We ran r2SCAN+rVV10 with HSE06 band edges on P63/mmc TaS2(0001) on R-3m CdCl2(0001) (remark: this method failed a lab check: a barrier's change between two metals on one substrate) and found that its electron barrier is 2.12 eV and its hole barrier is 2.74 eV.

When Pm-3m RuAl(110) on P63mc BeO(11-20) is calculated with r2SCAN+rVV10 with HSE06 band edges (remark: this method failed a lab check: a barrier's change between two metals on one substrate), the electron barrier is 5.08 eV and the hole barrier is 4.51 eV.

When the In(101) (I4/mmm)/ZnAl₂O₄(111) (Fd3̄m) contact is calculated with r2SCAN+rVV10 with HSE06 band edges (remark: this method failed a lab check: a barrier's change between two metals on one substrate), the electron barrier is 2.29 eV and the hole barrier is 3.75 eV.

We ran r2SCAN+rVV10 with HSE06 band edges on the Ti(0001) (P6₃/mmc)/AlSb(110) (F4̄3m) contact, coincidence cell 3 (remark: this method failed a lab check: a barrier's change between two metals on one substrate) and found that its electron barrier is 0.822 eV and its hole barrier is 0.732 eV. In experiments on Ti on AlSb, the Schottky barrier for holes is 0.53 eV (p-type).